Simulation summary

- 2H-moly disulfide in P6_3/mmc, No. 194, H_i-N_S, 2H polytype, at the measured lattice, charge 0, atom: S with 3 Mo at 2.40 to 2.42 Å, 3.2 Å from the defect: r2SCAN ΔSCF (remark: such values missed their lab check, which had only other elements) change in sulfur 2p binding energy from its perfect-crystal value -0.05 eV, S 2p BE shift due to initial-state effects, relative to the perfect lattice -0.06 eV, final-state contribution to the S 2p core-level shift relative to the perfect crystal 0.01 eV
- fcc copper, diffusion of the Ti_Cu-V_Cu complex, path: the lowest for long-range travel: GGA-PBEsol migration energy ΔE_m 0.73 eV